* trigonal NbTiZrN3 [No. 156], (11-20) surface plane, thickness t = 4.6 Å: DFT (r2SCAN) E_vac − EF 3.27 eV
* monoclinic ordered Sn0.5Ge0.5Te0.25Se0.75 [No. 8]: DFT (r2SCAN) mass density 5.733 g cm⁻³, mean nearest-neighbour (NN) spacing 2.744 Å, a-axis length 14.87 Å, lattice constant b 4.136 Å, c 7.123 Å, conventional unit cell angle β 98.81 degrees
* hexagonal CoAl [No. 187], (11-20) surface plane, thickness t = 8.1 Å: DFT-PBE density of states N(E) averaged over approximately EF ± 0.2 eV 0.815 states/eV per atom, degree of spin polarisation around EF -34.50 %, largest local spin magnetic moment μ_spin 1.162 μB
* monoclinic ordered AlP0.5As0.25Sb0.25 [No. 6]: DFT-PBEsol calculated energy band gap 0.46 eV